Computed values

compound	space group	case	theory	bulk elastic modulus [GPa]
CoPd2Ge4	C2/m	-	MACE-MPA-0 (machine-learned potential)	106
ZrAgSi	I4/mmm	-	MACE-MPA-0 (machine-learned potential)	119
CaLaFe4Si4	P4/mmm	-	PBEsol	120
AuSnSb	F-43m	-	optB88-vdW	62
TiWPt2Al4	Pmm2	-	PET-MAD-S 1.6 (machine-learned potential)	162
BaAgNiAl5	Imm2	-	PET-OMat-S (machine-learned potential)	65
Ag2NiSnS4	I-4	-	PET-OMat-S (machine-learned potential)	56
MnFe6Ge6	P6/mmm	-	SevenNet-l3i5 (machine-learned potential)	132
Fe2Co5Ni	I4/mmm	-	LDA	224
K2ScH5	P4/mmm	-	PET-OMat-S (machine-learned potential)	14
Ir8Ni	I4/mmm	-	PET-OMat-S (machine-learned potential)	315
ordered Sn0.5Ge2.5N4	F-43m	keeping the SnSi5N8 lattice	PET-OMAD-S (machine-learned potential)	409
TiMoCo5Pt	Pmm2	-	PET-OMat-S (machine-learned potential)	203
Hf2Ta3N4	P-3m1	-	PET-OMat-S (machine-learned potential)	269
Al8Ge	I4/mmm	-	r2SCAN	88
Cu5PdNi2	I4/mmm	-	SevenNet-l3i5 (machine-learned potential)	169